Calculated properties

scheelite-type SrMoO₄, fluorine-on-oxygen substitution, in the growth that favours it most
functional: r2SCAN with HSE06 band edges
formation energy with Fermi level in mid gap: 0.32 eV